Simulation summary

According to GGA-PBEsol, tetragonal Pt3Sc2Ca [P4/mmm] (uniaxial [001] strain of +1.5%) has a density of states within about 0.2 eV of the Fermi level of 0.536 states/eV per atom, an energy relative to the unstrained cell of 1.107 meV/atom and a uniaxial stress, positive in tension of 1.373 GPa. At the HSE level, rhombohedral Al3Rh3Si [R-3m] shows a density of states within about 0.2 eV of the Fermi level of 0.452 states/eV per atom, a shear modulus (Hill average) of 55.19 GPa, a Young's modulus (Hill average) of 150.8 GPa, an elastic constant C11 of 303.6 GPa, an elastic constant C12 of 158.3 GPa and an elastic constant C13 of 116.9 GPa. According to LDA, rhombohedral Sn4C3O [R-3m] has a density of states within about 0.2 eV of the Fermi level of 0.227 states/eV per atom. According to r2SCAN+rVV10, monoclinic TiZrSe3Te [Cm] (-1% biaxial strain parallel to (100)) has a density of states within about 0.2 eV of the Fermi level of 0.191 states/eV per atom, an energy relative to the unstrained cell of 2.155 meV/atom and a mean in-plane stress, positive in tension of -1.205 GPa.